Crystal; Symmetry; System; Method; Work function Φ [eV]
tetragonal Ir₄Pt₅(100) slab; I4/mmm; 16.5 Å thin film; r2SCAN; 5.13
orthorhombic Ni₂SnAs(001) slab; Pmmn; 19.5 Å thin film; PBEsol; 4.43
tetragonal LaCu₂P₂(100) slab; I4/mmm; 7.7 Å thin film; MVS; 4.22
tetragonal CoPt₂Pd₂(110) slab; I4/mmm; 5.7 Å thin film; HSE06; 5.02